Simulation summary

## Ga2AlN2P (Imm2), -0.5% biaxial strain in the (010) plane
HSE06 results
calculated VBM–CBM gap: 1.13 eV

## elpasolite Cs$_{2}$NaYBr$_{6}$
rSCAN results
calculated VBM–CBM gap: 4.70 eV

## C14H4Se12 (P21)
DD-r²SCANH results
calculated VBM–CBM gap: 2.57 eV

## SrCu$_{2}$O$_{2}$ (I4$_{1}$/amd, tetragonal), uniaxial ε_[110] = +2.25%, ε$_{⊥}$ = 0
LDA results
calculated VBM–CBM gap: 1.70 eV
observed: unstrained SrCu2O2 (tetragonal, I41/amd): band gap = 3.3 eV (direct)